Computed values

When a 2D slab of InAgI₂ (uniaxially strained by +1.6% along a shortest lattice vector, transverse dimensions unchanged) is calculated with DFT-PBE (remark: doubtful: the k-points may have missed a band edge, or a crossing of bands), the mean electron effective mass is 0.60 electron masses. We ran DFT-PBEsol on NiHfO3 (R3c) (on the lattice of NiTiO3) (remark: doubtful) and found that its mean electron effective mass is 3.55 electron masses. We ran DFT-PBE on WMo3S8 (P-6m2) and found that its mean electron effective mass is 0.59 electron masses. When InAlO3 (P63/mmc) (at 1.5 GPa) is calculated with DFT-PBE, the mean electron effective mass is 0.28 electron masses.